formula & symmetry & system & theory & remark & substitution energy [eV] \\
\hline
Ti3Co5 & Cmmm & Hf substituting for Ti (8-fold site), 1 in 12 & PBEsol & - & 0.57 \\
Sc4RuZnGa2 & R-3m & substitutional gold on the ruthenium site (AuRu), 1 out of 4 & r2SCAN+D3(BJ)-ATM & - & -0.33 \\
corundum-type V2O3 & R-3c & P substituting for O, 1 in 24 & r2SCAN & doubtful: the cells may be in different spin or electronic states, so their differences needn't come from the stated change & 6.59 \\
L12 Ni3Fe & Pm-3m & substitutional cadmium on the nickel site (CdNi), 1 out of 24 & PET-OMat-S (machine-learned potential) & - & 1.38 \\